Simulation summary

At the DD-PBE0 on HSE06 geometries level, Mn on Sn's site in rutile SnO2 [P42/mnm] (charge -1, spin 2, about C2h symmetry, nucleus: Mn with 6 O at 1.95 to 2.12 Å, part of the defect and with the most spin) (remark: transition-metal guests' couplings missed their lab check; the orbital term is left out, and may be large) shows an isotropic ⁵⁵Mn hyperfine coupling a of -148 MHz and an axial ⁵⁵Mn hyperfine coupling b (A∥ = a + 2b) of -31.2 MHz.

At the PBEsol on HSE06 geometries level, a Mn dopant on a B site in zinc-blende boron nitride (charge +1, spin 1/2, about D2d symmetry, nucleus: Mn with 4 N at 1.75 Å, part of the defect and with the most spin) (remark: transition-metal guests' couplings missed their lab check; not a gapped ground state in this method; the orbital term is left out, and may be large) shows an isotropic ⁵⁵Mn hyperfine coupling a of -76.3 MHz and an axial ⁵⁵Mn hyperfine coupling b (A∥ = a + 2b) of 72.3 MHz.

According to DD-PBE0 on HSE06 geometries, a Mn dopant on an Al site in aluminum nitride (charge -1, spin 5/2, about C3v symmetry, nucleus: Mn with 4 N at 2.06 to 2.08 Å, part of the defect and with the most spin) (remark: transition-metal guests' couplings missed their lab check; the orbital term is left out, and may be large) has an isotropic ⁵⁵Mn hyperfine coupling a of -108 MHz and an axial ⁵⁵Mn hyperfine coupling b (A∥ = a + 2b) of 0.14 MHz.

At the PBEsol on HSE06 geometries level, a pair made of a Cd dopant on a Ga site and a Mn dopant on a Ga site in gallium nitride (charge +1, spin 1, about Cs symmetry, nucleus: Mn with 4 N at 1.74 to 1.83 Å, part of the defect and with the most spin) (remark: transition-metal guests' couplings missed their lab check; the orbital term is left out, and may be large) shows an isotropic ⁵⁵Mn hyperfine coupling a of -82.3 MHz and an axial ⁵⁵Mn hyperfine coupling b (A∥ = a + 2b) of -13.4 MHz.